DFT results

We ran SCAN on ordered Hf₀.₅Zr₀.₅O₂ [Cmmm] (remark: doubtful: it includes the strain energy of another functional's geometry) and found that its relative energy vs. the Pban polymorph is 19.40 meV/atom.